Ba₂FeNbO₆ (P4/mmm), -1% biaxial strain in the (110) plane | DFT-PBEsol (remark: not the ground state) | volume 13.0 Å³ per atom
Hf₂ZrSSe₅ (P3m1) | HSE06@PBE | theoretical smallest direct gap 1.963 eV
HfWO5 (I4mm), at 3 GPa | HSE06@PBE | theoretical band gap 3.34 eV
K₄AgAlSn₂ (C2/m) | PET-OMAD-S (machine-learned potential) | shear modulus (Hill average) 8.33 GPa | Young's modulus (Hill average) 21.06 GPa | Poisson's ratio (Hill average) 0.265 | longitudinal speed of sound in a polycrystal 2.850 km/s | transverse speed of sound in a polycrystal 1.613 km/s | elastic Debye temperature 164.4 K
rutile-type NiF₂, +0.8% biaxial strain in the (001) plane | DFT (r2SCAN) (remark: doubtful) | theoretical smallest direct gap 3.019 eV; vs lab value: unstrained NiF2 (P42/mnm): band gap = 9.0 eV
InGaSeTe (P4mm) | MACE-MPA-0 (machine-learned potential) | lowest optical phonon at the zone centre (negative if imaginary) -28.62 cm⁻¹
WCSe, freestanding sheet, +3% biaxial strain in its plane | DFT-PBE | electron affinity 4.14 eV
W₂SnMoSe₄Te₄ (Cm) | DFT-PBE (remark: doubtful: it includes the strain energy of another functional's geometry) | formation energy -0.13 eV per atom
HfZrSi₂O₈ (I4̄), -2% uniaxial strain along [001] | DFT-PBEsol | mean transverse strain 0.506 %
6H-SiC (P63mc), at 12 GPa, started as P63mc (form 2) | PW91 | mean electronic relative permittivity 6.915; vs lab value: SiC (6H, P63mc) at ambient pressure: electronic permittivity = 6.7 (300 K)
Ta₂NbN₃ (Amm2) | SevenNet-0 (machine-learned potential) | bulk modulus 331 GPa
Ni₄CuAl₅ (P4/m) | DFT-PBEsol | formation energy -0.60 eV per atom
Hf₃N₂O₃ (Cmcm), -2.25% uniaxial strain along [100] | vdW-DF-cx | electron effective mass 0.85 electron masses
TiSiO₄ (F4̄3m) | DFT-PBE | mean electronic relative permittivity 2.582 | long-wavelength refractive index (mean over directions) 1.607 | birefringence (extraordinary less ordinary index) 0.000
TaSnSe₄, freestanding sheet | WC | work function 5.27 eV
In3La (P4/mmm), on the lattice of Li3La | PET-OMAD-S (machine-learned potential) | bulk modulus 53 GPa
Ba₂HgB₂O₆ (R3̄m), at 2.5 GPa | DFT-PBE (remark: doubtful) | hole mass (harmonic mean over directions) 1.434 m_e
Ba₂CaSn₃O₉ (P3̄m1) | SCAN (remark: doubtful: it includes the strain energy of another functional's geometry) | formation energy -2.48 eV per atom
InGa3As2Sb2 (Cmm2), -1% biaxial strain in the (001) plane | SevenNet-0 (machine-learned potential) | volume 28.0 Å³ per atom
La₂ScTiO₆ (Pm), on the lattice of La2LuScO6 | WC | magnetic moment 0.10 μB per atom
MgCd₂ZnSe₄ (P3m1) | PBE0 | theoretical band gap 2.66 eV
ordered Ga₀.₇₅Al₀.₂₅As (Amm2), at 8 GPa | WC | theoretical band gap 0.94 eV; vs lab value: Ga0.75Al0.25As (alloy, F-43m): band gap = 1.81 eV (film, 300 K, direct, reflectivity)
CdTiBi2 (R-3m) | DFT (r2SCAN) | theoretical band gap 0.00 eV
Sr₃ZrTi₂O₉ (P4/mmm), -1% biaxial strain in the (110) plane | DFT-PBEsol (remark: doubtful) | hole mass (harmonic mean over directions) 1.245 m_e